DFT results

V₃Mo₂ [R3̄m] ([0001] axis strained uniaxially by -1.5%) was studied in PBEsol, where its softest optical mode frequency at q = 0 (negative if unstable) equals 210.1 cm⁻¹.